Relaxed structures from a DFT study of the aqueous cleavage of the Si-N bond of Si(NHSiH3)2(NH2)-NHSiH3 (a cluster model of silicon nitride) by water (helped by NH3); 3 further explicit waters

They can include metastable forms and fragments. Learned potentials proposed many of the starting structures.

The reactants' complex (25 H, 5 N, 4 O and 4 Si atoms, singlet), relaxed in B3LYP-D4 in a continuum of water:
38
pbc="F F F"
N 0.312 1.8 -1.517
Si 0.472 0.165 -0.959
N 1.321 -0.816 -2.096
Si 2.091 -0.315 -3.56
N -1.103 -0.503 -0.794
Si -1.872 -1.588 -1.894
N 1.376 0.204 0.497
Si 2.88 -0.579 0.799
O 0.219 1.952 2.786
N -0.58 -2.317 1.954
O -1.515 -0.165 3.283
O -1.098 3.065 0.562
O -2.924 1.023 1.19
H 1.163 2.359 -1.593
H -0.271 1.962 -2.339
H 1.39 -1.814 -1.89
H 2.783 -1.493 -4.137
H 1.121 0.207 -4.559
H 3.086 0.763 -3.319
H -1.733 -0.049 -0.12
H -1.913 -1.08 -3.292
H -1.191 -2.909 -1.935
H -3.268 -1.79 -1.429
H 1.005 0.759 1.276
H 3.98 -0.089 -0.076
H 2.805 -2.051 0.602
H 3.254 -0.312 2.211
H -0.246 2.43 2.067
H -0.393 1.225 3.037
H 0.375 -2.607 2.177
H -1.156 -3.162 1.962
H -0.572 -1.961 0.994
H -1.888 -0.405 4.144
H -1.166 -1.024 2.865
H -1.279 3.996 0.362
H -0.599 2.699 -0.221
H -2.366 1.803 0.984
H -2.499 0.619 1.979

The products' complex (25 H, 5 N, 4 O and 4 Si atoms, singlet), relaxed in B3LYP-D4 in a continuum of water:
38
pbc="F F F"
N 1.172 2.198 0.261
Si 0.73 0.284 0.808
N 2.394 0.12 1.318
Si 3.229 -1.364 1.576
N -0.511 0.952 1.838
Si -1.825 0.1 2.554
N -0.325 -2.447 -1.86
Si -2.046 -2.708 -1.801
O 0.322 -1.378 1.185
N -2.44 1.29 -1.217
O -1.349 3.662 -0.434
O 2.587 0.434 -2.445
O 0.402 0.063 -0.832
H 0.341 2.714 -0.074
H 1.861 2.219 -0.495
H 2.995 0.942 1.313
H 3.202 -2.281 0.405
H 2.718 -2.138 2.74
H 4.653 -1.029 1.852
H -0.584 1.964 1.923
H -1.393 -0.929 3.539
H -2.656 1.098 3.281
H -2.707 -0.588 1.573
H 0.088 -2.422 -2.795
H -2.478 -4.069 -2.224
H -2.498 -2.492 -0.407
H -2.677 -1.717 -2.705
H 0.242 -3.072 -1.283
H 0.411 -1.632 2.113
H -1.59 0.721 -1.169
H -3.12 0.873 -0.578
H -1.322 4.256 -1.198
H -1.824 2.833 -0.76
H 1.564 2.751 1.029
H 3.334 0.149 -1.899
H 1.797 0.3 -1.865
H 0.126 -0.852 -1.107
H -2.823 1.195 -2.159

An intermediate (25 H, 5 N, 4 O and 4 Si atoms, singlet), relaxed in B3LYP-D4 in a continuum of water:
38
pbc="F F F"
N 0.257 0.827 -1.741
Si -0.831 0.283 -0.095
N -1.448 -1.075 -1.033
Si -2.843 -2.017 -0.601
N -1.59 1.855 -0.175
Si -2.998 2.375 0.673
N 0.711 0.109 0.747
Si 0.931 -0.856 2.171
O 1.133 2.863 1.577
N 3.999 0.18 -0.285
O 2.417 -1.194 -2.154
O 0.661 -3.054 -0.975
O -1.772 -0.253 1.278
H 0.788 1.687 -1.573
H -0.332 1.009 -2.558
H -1.304 -1.036 -2.041
H -4.062 -1.227 -0.295
H -3.154 -2.86 -1.789
H -2.58 -2.932 0.536
H -1.262 2.522 -0.871
H -3.265 3.782 0.271
H -2.824 2.349 2.151
H -4.218 1.579 0.371
H 1.555 0.146 0.177
H 0.268 -0.256 3.355
H 2.394 -0.905 2.438
H 0.455 -2.259 2.043
H 0.324 3.306 1.279
H 0.984 1.921 1.325
H 4.076 -0.248 0.641
H 3.745 1.159 -0.132
H 4.943 0.187 -0.679
H 2.964 -0.738 -1.457
H 1.906 -1.887 -1.682
H -0.07 -2.392 -0.906
H 0.831 -3.334 -0.063
H 0.952 0.11 -2.015
H -1.742 0.272 2.088

An intermediate (25 H, 5 N, 4 O and 4 Si atoms, singlet), relaxed in B3LYP-D4 in a continuum of water:
38
pbc="F F F"
N 0.104 0.507 -0.993
Si -0.033 -0.838 0.166
N -1.581 -1.465 -0.643
Si -2.545 -0.926 -1.944
N 0.807 -2.354 -0.14
Si 0.325 -3.565 -1.259
N -0.885 -0.566 1.686
Si -2.584 -0.531 1.927
O 1.514 -0.143 0.973
N 1.009 2.487 1.59
O -1.352 2.643 -0.067
O 3.174 3.363 -0.086
O 3.639 0.678 -0.382
H -0.168 0.297 -1.952
H 1.018 0.955 -1.039
H -1.966 -2.297 -0.198
H -3.547 -1.971 -2.291
H -1.738 -0.647 -3.168
H -3.303 0.334 -1.685
H 1.767 -2.43 0.192
H -0.876 -4.346 -0.854
H 1.451 -4.543 -1.343
H 0.079 -3.086 -2.647
H -0.338 -0.228 2.475
H -2.806 -0.101 3.34
H -3.274 -1.842 1.776
H -3.32 0.443 1.074
H 1.203 1.453 1.482
H 1.795 -0.651 1.747
H 1.752 2.995 1.069
H 0.085 2.692 1.162
H 1.014 2.76 2.577
H -0.903 1.827 -0.456
H -2.186 2.315 0.302
H 2.866 3.738 -0.924
H 3.378 2.414 -0.288
H 3.58 0.324 -1.282
H 2.845 0.303 0.103

An intermediate (25 H, 5 N, 4 O and 4 Si atoms, singlet), relaxed in B3LYP-D4 in a continuum of water:
38
pbc="F F F"
N -0.643 -0.303 1.815
Si 0.257 0.206 0.115
N -0.555 1.743 0.092
Si -1.56 2.606 1.203
N 1.821 0.128 0.909
Si 2.815 1.475 1.323
N 1.151 0.662 -1.618
Si 2.541 -0.382 -2.044
O -1.769 -2.926 0.488
N -0.906 0.506 -3.651
O -3.488 -1.142 1.256
O 0.048 -3.18 2.317
O -0.323 -1.132 -0.639
H -0.302 -1.232 2.113
H -1.668 -0.404 1.738
H -0.408 2.284 -0.76
H -0.973 2.618 2.569
H -1.682 4 0.711
H -2.926 2.031 1.333
H 1.933 -0.663 1.547
H 4.185 1.004 1.646
H 2.871 2.404 0.167
H 2.325 2.258 2.493
H 1.471 1.637 -1.61
H 2.605 -0.444 -3.526
H 3.775 0.248 -1.532
H 2.365 -1.741 -1.506
H -0.904 -1.845 -0.184
H -2.004 -3.644 -0.116
H 0.414 0.618 -2.374
H -1.783 0.879 -3.28
H -1.086 -0.47 -3.897
H -0.65 -3.201 1.577
H -2.9 -1.89 0.9
H -3.762 -0.639 0.476
H 0.885 -3.402 1.884
H -0.441 0.33 2.593
H -0.726 1.001 -4.528

An intermediate (25 H, 5 N, 4 O and 4 Si atoms, singlet), relaxed in B3LYP-D4 in a continuum of water:
38
pbc="F F F"
N -0.952 -1.699 1.512
Si 0.127 -0.334 0.473
N -1.026 0.925 0.93
Si -1.227 1.557 2.53
N 1.447 -0.565 1.589
Si 2.879 0.336 1.923
N 1.201 1.006 -0.631
Si 2.215 0.159 -1.836
O -2.14 -0.895 -2.407
N -0.985 2.138 -2.193
O -3.571 -0.026 -0.172
O 0.804 -3.633 -1.008
O -0.076 -1.18 -0.876
H -1.08 -1.529 2.514
H -0.535 -2.629 1.419
H -1.086 1.668 0.231
H -0.071 2.357 3.02
H -2.423 2.437 2.555
H -1.427 0.435 3.48
H 1.344 -1.358 2.221
H 3.492 -0.212 3.157
H 3.882 0.264 0.825
H 2.591 1.782 2.117
H 1.689 1.761 -0.137
H 3.358 1.06 -2.139
H 2.757 -1.106 -1.308
H 1.438 -0.037 -3.075
H -1.317 -1.031 -1.822
H -2.363 -1.772 -2.749
H 0.442 1.498 -1.174
H -1.648 2.821 -1.82
H -1.53 1.318 -2.472
H 1.767 -3.56 -1.07
H -3.19 -0.37 -1.012
H -2.776 0.305 0.303
H 0.479 -2.677 -0.951
H -1.887 -1.761 1.101
H -0.603 2.545 -3.049
